DFT results

Crystal; System; Theory; out-of-plane kinetic energy of the ruthenium atom at 13.74 fs [eV]; out-of-plane kinetic energy of the ruthenium atom at 25.51 fs [eV]; out-of-plane kinetic energy of the ruthenium atom at 40.89 fs [eV]; out-of-plane kinetic energy of the ruthenium atom at 58.16 fs [eV]; out-of-plane kinetic energy of the ruthenium atom at 76.16 fs [eV]; out-of-plane kinetic energy of the ruthenium atom at 97.16 fs [eV]
O-modified Ru(0001) (4.0 O nm⁻² added to the bare surface); recoil ejection of Ru from the surface, Ru launched straight out along the surface normal, E_recoil = 9.804 eV, 9×Ru-Ru + 1×Ru-O bonds, 1.13 Å under the highest atom, A = 0.76 nm², T = 0 K, one run; r2SCAN molecular dynamics; 8.20; 6.88; 5.63; 4.16; 3.01; 2.07